DFT results

| Crystal | Symmetry | System | Functional | Remark | Formation enthalpy [eV] |
|---|---|---|---|---|---|
| Ta5NbMo6 | Immm | neutral Nb-on-Ta antisite (site 1 of 3), 24-atom cell, from the pure elements | DFT-r2SCAN | - | 0.12 |
| HfTi5Ga6 | Immm | neutral Ti on the Ga site (next to 4 Ga, 1 Hf and 7 Ti), 36-atom supercell, referenced to the pure elements | DFT-r2SCAN | - | 1.22 |
| Cr3Se4 | P-1 | neutral Se vacancy (4-fold site), 28-atom cell, Cr-rich | DFT-PBEsol | - | 1.81 |
| Pd2SnTe3Se3 | Cm | neutral vacant Te site (5-fold site), 27-atom supercell, referenced to the pure elements | DFT-r2SCAN | doubtful: it includes the strain energy of another functional's geometry | 0.27 |
| Sc6Sb2As3Te | C2/m | neutral Sb vacancy, 36-atom cell, from the pure elements | DFT-PBEsol | - | 2.68 |
| Ca2HgBr6 | C2/m | neutral Br interstitial, 27-atom cell, from the pure elements | SOGGA | doubtful: it includes the strain energy of another functional's geometry | 0.72 |
| InAl5P6 | C222 | neutral vacant P site (next to 4 Al), 24-atom supercell, referenced to the pure elements | DFT-HSE06 | doubtful: it includes the strain energy of another functional's geometry | 4.62 |
| Pt4Pd3 | Immm | neutral vacant Pd site (next to 6 Pd and 6 Pt), 35-atom host supercell, Pd-rich regime | SevenNet-l3i5 (machine-learned potential) | - | 0.92 |
| Pb7SSe5Te | Cm | neutral vacant Pb site (site 5 of 7), 42-atom supercell, referenced to the pure elements | DFT-HSE06 | doubtful: it includes the strain energy of another functional's geometry | 2.52 |
| Ta2Nb2MoSe10 | R3m | neutral vacant Se site (site 2 of 10), 45-atom supercell, referenced to the pure elements | vdW-DF | doubtful: it includes the strain energy of another functional's geometry | 2.27 |
| Mo3VTe8 | Imm2 | neutral Mo on the Te site (site 3 of 4), 24-atom supercell, referenced to the pure elements | rVV10 | - | 3.82 |
| BeGePAs | I212121 | neutral Ge-on-P antisite, 64-atom cell, from the pure elements | SOGGA | doubtful: it includes the strain energy of another functional's geometry | 1.22 |
| Hf4PdCu | P4/mmm | neutral vacant Pd site, 54-atom supercell, referenced to the pure elements | r²SCAN+SOC | doubtful: it includes the strain energy of another functional's geometry | 2.26 |
| SrH2S2 | P-3m1 | neutral S vacancy, 45-atom cell, from the pure elements | HSE06+D3(BJ) | doubtful: it includes the strain energy of another functional's geometry | 2.56 |
| Ag7Cu | P4/mmm | neutral B interstitial defect, 32-atom host supercell, Cu-rich regime | DFT-r2SCAN | - | 1.53 |
| RhTeCl | - | neutral Rh vacancy in a sheet, 36-atom cell, from the pure elements | DFT-PBEsol | - | 1.65 |